First-principles data

crystal	symmetry	system	theory	remark	length of the most stretched Nb–Nb bond at 4.4% shear strain [Å]	length of the most stretched Nb–Nb bond at 5.2% shear strain [Å]	length of the most stretched Nb–Nb bond at 6.1% shear strain [Å]	length of the most stretched Nb–Nb bond at 7% shear strain [Å]	length of the most stretched Nb–Nb bond at 7.9% shear strain [Å]	length of the most stretched Nb–Nb bond at 8.3% shear strain [Å]
Nb (niobium)	Im-3m, no. 229	under (112)[11-1] shear, all other stress components relaxed	r²SCAN	the structure may change to another form before the highest stress	2.950	2.965	2.980	3.001	3.008	3.015